Calculations on ordered Ba$_{0.5}$Sr$_{0.5}$ZrO$_3$ (space group Amm2, no. 38) ((001)-plane biaxial strain: +4.5%, cell clamped out of plane) with DFT-PBEsol yield a mean NN distance of 2.244 Å, a d$_{min}$(Zr–first shell) of 2.094 Å and a longest Zr–neighbour distance in the first coordination sphere of 2.205 Å.

Calculations on ordered Sn$_{0.5}$Si$_{0.5}$Ge$_2$Pb (space group Amm2, no. 38) ((010)-plane biaxial strain: +1.5%, cell clamped out of plane) with DFT (LDA) (remark: doubtful: the average over energy may be far from the value at the Fermi level itself, and can even change the other way) yield a density of electronic states g(E) within roughly 0.2 eV on either side of the Fermi level of 0.072 states/eV per atom.